Simulation summary

Ca4Si6BC (R3) by DFT (PBEsol) -> density of states within about 0.4 eV of the Fermi level 0.253 states/eV per atom
Ag<sub>2</sub>Al<sub>5</sub> (R-3m), neutral native Ag interstitial, 28-atom host supercell by vdW-DF-cx -> density of states within about 0.4 eV of the Fermi level 0.332 states/eV per atom
IrNi<sub>2</sub>PtSi<sub>4</sub> (Pm) by DFT-LDA -> density of states within about 0.4 eV of the Fermi level 0.264 states/eV per atom
hcp Li by r2SCAN meta-GGA -> density of states within about 0.4 eV of the Fermi level 0.437 states/eV per atom